Simulation summary

crystal & case & theory & remark & result \\
\hline
gaseous MnC12H17N3, the monomer of Mn2(C7H12N3)2(C5H5)2 (C7H12N3 has SMILES C1CN=C2[N-]CCCN2C1) & derived from the crystal (space group P-1, 1 formula unit per primitive cell) & rev-vdW-DF2 & the crystal's bond lengths may be wrong, to judge by measurements & dipole moment 4.49 D; lowest harmonic wavenumber 7 cm-1 \\
gaseous C8H18S2Te (SMILES CC(C)(C)S[Te]SC(C)(C)C) & from the C2/c crystal, 2 f.u. per primitive cell & rev-vdW-DF2 & - & dipole moment 0.60 D; lowest harmonic wavenumber 31 cm-1; mean Te-S bond length 2.398 Å \\
gaseous Mn(C11H12N)(CO)3 & from the P-1 crystal, 2 f.u. per primitive cell & rev-vdW-DF2 & - & dipole moment 5.29 D; lowest harmonic wavenumber 25 cm-1; mean Mn-C bond length 2.033 Å \\
gaseous GeH2(NH2)2 & - & ωB97X-D3(BJ) & - & dipole moment 0.62 D \\
gaseous TaCl(CO)4 & - & ωB97X-D3(BJ) & - & dipole moment 0.21 D \\
gaseous Al(OH)2Cl & - & ωB97X-D3(BJ) & - & dipole moment 1.82 D \\
gaseous CH3B(CH3)PH2 & - & ωB97X-D3(BJ) & - & dipole moment 1.31 D \\
gaseous NbF4(OtBu) & name: (tert-butoxo)tetrafluoroniobium & ωB97M-V without VV10//ωB97X-D3(BJ) & - & dipole moment 4.93 D \\
gaseous BCl2N(C(CH3)(NCH3))(CH3) & - & ωB97X-D3(BJ) & - & dipole moment 6.66 D \\